* Ti₆GaSb (Pm3̄): DFT-PBEsol ρel-ph (T = 300 K, lowest-resistivity direction) 100.30 micro-ohm cm, electrical resistivity anisotropy ratio (max/min) 1.00, electron-phonon resistivity at 77 K in the Ziman approximation 14.88 micro-ohm cm, temperature coefficient of resistivity (TCR) due to electron-phonon scattering at room temperature 0.365 % per K, Drude scattering time τ at room temperature 4.3 fs, ħω_p (PBEsol) 3.37 eV
* ErAgTe2 (P-421m): HSE06+D3 (remark: 4f levels left out) calculated electronic band gap 1.4 eV
* InP (indium monophosphide): r2SCAN+rVV10 B0 71 GPa; vs expt.: bulk modulus 72.3 GPa (zincblende)
* Bi₄MnFe₃O₁₂ (P1): r2SCAN+U maximum magnetic moment on an individual atom 3.79 μ_B, μ0M 0.04 T, FM stabilisation energy against the most favourable competing order -106 meV per magnetic atom